DFT results

According to hybrid DFT (HSE06), AgCe3SiS7 (space group P6_3) has a calculated least direct gap of 2.89 eV. At the hybrid DFT (HSE06) level, SmTbGeCl2 (space group P3m1) (remark: 4f levels left out) shows a calculated least direct gap of 0.83 eV.